Simulation summary

Formula	Space group	Case	Theory	Result
cubic Ca6N2SbAs	#225	under biaxial strain of +1.2% in the (110) plane	DFT (PBE)	volume per atom 22.9 Å³/atom
rhombohedral ScAgF4	#166	-	mBJ	calculated minimum direct energy gap 3.499 eV